Simulation summary

crystal	space group	system	functional	result
α-quartz SiO2	P3_221	Ga_{Si}-N_{O}, charge -1, spin 1/2, about C1 symmetry, nucleus: O with 2 Si at 1.60 to 1.63 Å, 2.81 Å from the atom with the most spin	DFT-HSE06	¹⁷O isotropic hyperfine coupling constant 1.41 MHz; b(¹⁷O) in A∥ = a + 2b -1.16 MHz; ¹⁷O nuclear quadrupole coupling e²Qq/h -5.33 MHz; EFG asymmetry parameter η 0.12; N↑ − N↓ in the atom's Voronoi cell 0.005 electrons; N_p↑ − N_p↓ in the atom's PAW sphere 0.004 electrons
monoclinic HfO2	P21/c	Si on Hf's site next to interstitial O, charge +1, spin 1/2, about C1 symmetry, nucleus: O with 1 O at 1.32 Å, 1 Si at 1.83 Å and 1 Hf at 2.68 Å, part of the defect and with the most spin	DFT-HSE06	¹⁷O isotropic hyperfine coupling constant -48.1 MHz; b(¹⁷O) in A∥ = a + 2b -96.2 MHz; N↑ − N↓ in the atom's Voronoi cell 0.524 electrons; net s-electron spin within the atom's projector augmented-wave sphere 0.009 electrons; N_p↑ − N_p↓ in the atom's PAW sphere 0.459 electrons